According to LAK on r2SCAN geometries, a Ga atom (bonded to 4 O; 3.70 Å from the defect) at interstitial H (charge -1; as H on metal; nearest metals Zn at 1.6 Å, Zn at 1.8 Å, Zn at 2.9 Å, In at 3.3 Å and Ga at 3.5 Å) in amorphous oxide with a metal composition of In:Ga:Zn = 1:2:1 (remark: such values missed their lab check; a learned potential made the glass; usually not the lowest form at this charge; includes a lasting rearrangement of the glass) has a NQCC C_Q for Ga-71 of -9.5 MHz.

According to rev-vdW-DF2, the reaction Zr(N(CH3)2)3(Cp)* → Zr(N(CH3)2)2(Cp)* + N(CH3)2* on Si-terminated ZrSi2(021) (axes c < a < b) (remark: this method puts whole depositions too far uphill) has a reaction energy E_rxn, non-interacting separate adsorbates of -2.08 eV.

At the r2SCAN+rVV10 level, antipolar orthorhombic (Pbca) Hf0.5Zr0.5O2 doped with 12.5 cat.% La, charge-compensated by oxygen vacancies on 3.12% of the O sites (+2% biaxial strain relative to the polar phase's (001) plane, lowest-energy orientation for this phase, one Hf14Zr14La4O62 SQS cell) (remark: not checked against measurements) shows a calculated energy gap (counting any defect levels) of 4.18 eV.

According to HSE06, the Sr–F complex (SrZr–FO) in m-ZrO2 (charge 0, spin 1/2, on the O site with 3 Zr at a mean 2.09 Å, about C1 symmetry, nucleus: Zr with 7 O at 1.99 to 2.37 Å, 2.12 Å from the atom with the most spin) (remark: this charge is never the stable one; the isotropic part is numerically unsure by about 3 MHz; the isotropic part lacks core polarization) has a ⁹¹Zr principal hyperfine coupling constant of smallest magnitude of 12.1 MHz, an intermediate-magnitude principal value of the ⁹¹Zr hyperfine tensor of 14.6 MHz and an A(⁹¹Zr) principal value (largest in magnitude) of 16.2 MHz.

According to TASK on r2SCAN geometries, Ti-doped α-Ga2O3 (space group R-3c), 1.56% Ti on the Ga sublattice, 6.5×10²⁰ cm⁻³ (periodic array of neutral dopants, undoped r2SCAN lattice, site symmetry 1, no SOC) (remark: not checked against measurements; another form is close in energy, and other methods may prefer it) has a calculated band centre of the majority-spin Ti d impurity band in the band gap above the VBM of 4.21 eV, a calculated lower band edge of the majority-channel Ti d gap level with respect to the VBM of 4.21 eV, a calculated top of the majority-spin Ti d level in the gap above the valence band edge of 4.21 eV, an occupancy of the majority-spin in-gap Ti d level of 100 % and a PDOS weight on Ti of the majority-spin Ti-d in-gap state of 88 %.

According to r2SCAN+rVV10, a freestanding (0001)-oriented film of wurtzite ZnO (P63mc, 6 cation layers thick) (2×2 in-plane cell, positive termination decorated with F⁻ and negative termination with H⁺, 4 of each per 36 Å²) (remark: not checked against measurements; the relaxation didn't fully converge; without spin, though a triplet is lower in r2SCAN+rVV10; includes the effect of the field from its faces' net charge) has an excess stress per surface in the direction of the 6.46 Å cell edge (positive values tensile) of 4.60 N/m, a surface excess stress per side of the slab, at right angles to the 6.46 Å cell axis (negative if compressive) of 4.72 N/m and an abs. excess shear stress (per face, along the 6.46 Å cell axis) of 0.09 N/m.

According to HSE06-D3(BJ) on r2SCAN+rVV10 geometries, AbA AbA-stacked MoSSe bilayer with the lower layer ordered S-Mo-Se and the upper layer Se-Mo-S, from the bottom (layers pressed together at 2 GPa, registry given from bottom to top, anions as capital letters) (remark: not checked against measurements; sensitive to the layer spacing, which this method didn't relax) has a GSFE (enthalpy) w.r.t. AbA BcB stacking of 191.26 meV per unit cell.

According to r2SCAN, an O atom (bonded to 1 In and 2 Ga; 2.83 Å from the defect) at interstitial H (charge -1; as H on metal; nearest metals Ga at 1.6 Å, Zn at 1.8 Å, Ga at 3.1 Å, In at 3.2 Å and Ga at 3.3 Å) in amorphous In-Ga-Zn oxide (In:Ga:Zn = 1:3:2) (remark: not checked against measurements; a learned potential made the glass; usually not the lowest form at this charge; without the cell's charged background, about 0.2 eV higher per unit of positive charge; with the core hole its sign may differ) has an O 1s binding energy shift in the initial-state approximation, relative to the O mean in the pristine film of -0.28 eV and an initial-state ΔBE(O 1s) vs. the same atom without the defect of -0.12 eV.

At the r2SCAN with HSE06 band edges level, substitutional Sn on the Si site (SnSi) in zircon-type ZrSiO4 (growth conditions chosen to minimise the dopant's formation energy, chemical potentials of -3.41 eV (Sn) and -7.11 eV (Si) referenced to the elements) (remark: not converged with the cell's size; an unsure finite-size correction; not checked against measurements) shows an energy of formation for net charge +3 with the electron chemical potential at the VBM of 0.67 eV.

At the HSE06 ΔSCF on r2SCAN geometries level, the W–Si complex (WHf–SiHf) in ordered Hf0.5Zr0.5O2 (No. 7) (polar orthorhombic phase, Hf and Zr in alternate (001) planes, charge +2, atom: W with 7 O at 1.85 to 2.25 Å, part of the defect) (remark: such values missed their lab check, which had only other elements) shows a W 4f core-level shift with respect to W_Hf in the +2 charge state of -0.28 eV.

At the r2SCAN level, InGaZnO4 (R3m) with Br on 2.78% of the O sites (1.4×10²¹ cm⁻³) (crystal with Ga and Zn in separate layers, periodic array of neutral dopants, site beside 1 Ga and 3 Zn, at the undoped r2SCAN lattice, site symmetry m, no spin-orbit coupling) (remark: not checked against measurements) shows an electron Fermi energy (EF − Ec) from the unperturbed host band structure at the same carrier concentration of 1.338 eV and a D(EF) for rigid bands of the pure host at matched electron density of 2.1e+21 per eV per cm³.

At the rev-vdW-DF2 level, the band of the Ni-O stretch of O bonded to Mo and Ni (2 modes per cell) at the reacting site after the step MoO2Cl2 → MoO2Cl* + Cl* on clean (111) surface of nickel (computational cell 0.8 nm² in area) (remark: the product may have lower forms) shows a ⟨d⟩ of the stretching bonds of 1.973 angstrom.

At the r2SCAN level, the Zr–S complex (ZrSi–SO) in α-quartz SiO2 (overall spin moment 0 μB when the defect charge is +2, 1 μB when it is +1, metastable arrangement when it is +2) (remark: it has rearranged away from the named sites; such energies were too low in their lab check) shows an Eem^vert (e⁻ capture, initial q = +2) of 3.24 eV and a vertical photoionization energy for hole emission from charge state +2 of 3.37 eV.

At the harmonic transition-state theory on r2SCAN+rVV10//rev-vdW-DF2 level, the decomposition of surface-bound Si2H6 to 2 surface-bound SiH3 fragments on silicon/titanium-terminated Ti5Si3(0001) (remark: the same calculation in rev-vdW-DF2 missed its lab check on barriers; run without spin, with rev-vdW-DF2's change with spin added; the program warned about an electronic state; it probably has a faster way to split; no saddle, as the path falls straight to the products) shows a log₁₀ of the forward rate constant kf (s⁻¹) at 200 °C of 11.5, a log₁₀ of the forward rate constant kf (s⁻¹) at 300 °C of 11.5, a log₁₀ of the forward rate constant kf (s⁻¹) at 400 °C of 11.4, a log10 of the reverse rate constant in s⁻¹ at 300 °C, per site at unit coverages of -3.3 and a log10 of the reactive sticking coefficient at 300 °C of 0.0.

According to r2SCAN, dissolved Re in ZrC (Fm-3m) (rich limits set by the pure elements or spontaneous vacancies, ignoring other compounds) (remark: not checked against measurements) has an equilibrium interstitial diffusion activation energy Q in the Zr-rich limit, measured from its lowest-energy site of 6.95 eV and an equilibrium interstitial diffusion activation energy Q in the C-rich limit, measured from its lowest-energy site of 8.09 eV.

At the RPBE level, Cl diffusion along the Σ7 (321)[-111] symmetric tilt grain boundary in bcc Mo (remark: the same calculation in r2SCAN missed its lab check) shows a ΔE for moving the solute from its most stable bulk Mo site to the segregation site (negative = downhill) of -1.86 eV.

At the r2SCAN+rVV10 level, the reaction O-H* + Cu(acac)2 → O-Cu(acac)* + Hacac (first ligand exchange) on hydroxylated α-Al2O3(0001), with 15.3 bridging OH per nm² (1.37 nm² cell) (remark: this method missed its lab check on barriers; a lower path may exist; the saddle may be that of another motion) shows a transition-state energy relative to the adsorbed state of 1.57 eV, an apparent barrier referenced to separated reactants of -0.30 eV, a reverse activation barrier measured from the adsorbed final state of 0.31 eV and a maximum uphill energy along the full pathway through desorption, from any state to any later one of 2.26 eV.

At the r2SCAN level, B on Ga's site next to Cd on Ga's site in wurtzite GaN (P63mc) (charge -1, C1 symmetry, local vibrational mode: the 5th highest of 7, in a phonon gap) (remark: its lab check passed, but had no case like this) shows a harmonic vibrational wavenumber of 469 cm-1 and a harmonic LVM frequency for ¹⁰B instead of ¹¹B at the defect B site of 474 cm-1.

According to r2SCAN, the Ga–B complex (GaMg–BMg) in rock salt MgO (charge +2, Cs symmetry, local vibrational mode: the 4th highest of 4) (remark: its lab check passed, but had no case like this) has a harmonic vibrational frequency shift on substituting ¹⁰B for the defect's ¹¹B of 21.2 cm-1.

According to LC-ωPBE-D3(BJ)/SMD//B3LYP-D4, the aqueous cleavage of the Si-F bond of Si(SiH3)3-F (a cluster model of silicon after a halogen's etch) by OH⁻ (6 further explicit waters, etchant at 1 mol/L, associative path) (remark: this method missed its lab check) has a Gibbs energy of activation at 25 °C taken as the largest increase from the reactants or any preceding minimum of 8.1 kJ/mol and a per-bond log10 TST rate (rate in s⁻¹) for 1 M etchant at T = 25 °C of 11.4.

At the HSE06 level, a vacancy of Te in ZnTe (F-43m) (net spin 0 μB at charge +2 and 1 μB at charge +1) (remark: one charge is never the lowest (negative U); one vibration describes it poorly; from an extrapolated curve; such barriers missed their lab check, and real ones can be far lower) shows a height of the crossing point above the initial-state minimum in the configuration coordinate diagram, electron capture at q = +2 of 0.01 eV.

According to r2SCAN, a regular C-C bond with added N near the interface of SiO2 on the polar faces of 4H-SiC (model 4) (in the 4H-SiC, 1.1 Å away from interface 1 with SiO2, Si face (0001)) (remark: one site in one model; the passivant doesn't stay bonded at the defect; the defect moves or rebonds away from this site; includes a wider rearrangement of the stack; the same calculation in HSE06 missed its lab check) has a thermodynamic transition level ε(+1/0) relative to the 4H-SiC valence band maximum of 1.12 eV and a thermodynamic transition level ε(0/-1) relative to the 4H-SiC valence band maximum of 2.33 eV.

According to r2SCAN ΔSCF on HSE06 geometries, an O atom (bonded to 1 Ga at 1.86 Å, 2 Zn at 1.99 to 2.11 Å and 1 Hf at 2.31 Å; 2.9 Å from the defect's centre; 0.8 Å into the amorphous InGaZn4O7 from the interface) at an O vacancy with 2 N in place of 2 O beside it (charge +2; 0.8 Å into the amorphous InGaZn4O7 from the interface) in a stack of amorphous HfO2/amorphous InGaZn4O7 heterostructure (remark: atoms' shifts narrowly missed their lab check; one small model of the interface; includes a wider rearrangement of the stack; atoms move off their sites) has an EB − ⟨EB⟩ for O 1s (average taken inside the amorphous InGaZn4O7 without the defect) of 0.14 eV.

According to PBEsol on r2SCAN geometries, vacancy-mediated migration of Pt in NiSi (No. 62) (starting pair Pt_Si–V_Si, lowest pair with Pt at Ni's site, cell axes with b < a < c) (remark: the same calculation in r2SCAN missed its lab check; may not be converged with the cell's size) has an Ea for diffusion at constant cv of 1.06 eV.